Calculated properties

r2SCAN predicts that RbRhF4 [C2/c] has a mean Bader charge (Rb) of 0.92 e, a mean Bader charge (Rh) of 1.69 e and a mean Bader charge (F) of -0.65 e.
r2SCAN+rVV10 predicts that trigonal W3P8O29 [#165] has a mean Bader charge (W) of 3.26 e, a mean Bader charge (P) of 3.85 e and a mean Bader charge (O) of -1.40 e.
r2SCAN+rVV10 predicts that C20H12Cl4N2 [P21/c] has a mean Bader charge (C) of 0.13 e, a mean Bader charge (H) of 0.07 e, a mean Bader charge (N) of -1.28 e and a mean Bader charge (Cl) of -0.23 e.
r2SCAN gives tetragonal Ag4Sb [#87] a mean Bader charge (Ag) of 0.00 e and a mean Bader charge (Sb) of -0.01 e.
r2SCAN predicts that tetragonal Ni9FeTa2 [#123] has a mean Bader charge (Ta) of 1.36 e, a mean Bader charge (Fe) of 0.53 e and a mean Bader charge (Ni) of -0.36 e.
r2SCAN+U gives monoclinic MoVNbO6 [#15] a mean Bader charge (Nb) of 2.82 e, a mean Bader charge (V) of 1.97 e, a mean Bader charge (Mo) of 2.43 e and a mean Bader charge (O) of -1.20 e.
r2SCAN+rVV10 predicts that triclinic Sn2Hg3Ag4Se9 [#1] has a mean Bader charge (Ag) of 0.33 e, a mean Bader charge (Hg) of 0.40 e, a mean Bader charge (Sn) of 1.25 e and a mean Bader charge (Se) of -0.56 e.
r2SCAN+U+rVV10 gives tetragonal NiFr2Br5 [#107] a mean Bader charge (Fr) of 0.86 e, a mean Bader charge (Ni) of 0.94 e and a mean Bader charge (Br) of -0.53 e.